Q: What does ωB97X-D3(BJ) give for the gas-phase protolysis ScCp2Cl + CH3OH → Sc(CH3O)Cp2 + HCl?
A: The Sc-O distance (new bond in the first product) is 1.90 Å, the Sc-O Mayer bond order (new bond in the first product) is 0.91, the Hirshfeld charge on the Sc in the first product is 0.49 e, the H-Cl distance (new bond in the second product) is 1.28 Å and the H-Cl Mayer bond order (new bond in the second product) is 0.99.